Computed values

LDA (VWN) predicts that ScRhCuAl (#216) has an electronic density of states near the Fermi level (within about 0.2 eV) of 0.563 states/eV per atom and a Fermi velocity averaged over the Fermi surface of 5.244 10⁵ m/s. TM gives Nb₄GaC₂P (#187) an electronic density of states near the Fermi level (within about 0.2 eV) of 0.372 states/eV per atom.